Computed values

near-interface H interstitial in the o-HfO<sub>2</sub>(100)/a-SiO<sub>2</sub> stack, 6.1 Å into the orthorhombic HfO2 from interface 2, bonded to 1 O at charge +1, bonded to 2 Hf at charge -1; TASK (remark: one site in one model; its depth differs with its charge; the same calculation in HSE06 missed its lab check); ε(+1/-1) − E<sub>VBM</sub> (orthorhombic HfO<sub>2</sub>): 3.50 eV